| compound | case | functional | remark | average Bader charge per Tb atom [e] | average Bader charge per Zr atom [e] | average Bader charge per O atom [e] |
|---|---|---|---|---|---|---|
| polar o-ZrO2 with 18.8% of the cations replaced by Tb and 4.69% of the O sites left vacant as compensation | fully relaxed, single Zr26Tb6O61 SQS | r²SCAN+rVV10 | the polar phase is strongly distorted; a more distorted form of the stress-free polar phase is lower | 2.19 | 2.68 | -1.36 |